crystal	symmetry	system	functional	remark	result
Lu3As2S	P-3m1	-	DFT-PBEsol	-	bulk modulus 92 GPa
TaNbMo6	P4/mmm, tetragonal	(100)-plane biaxial strain: +1%	PET-MAD-S 1.6 (machine-learned potential)	without LO-TO splitting	highest optical phonon frequency at Γ 228 cm⁻¹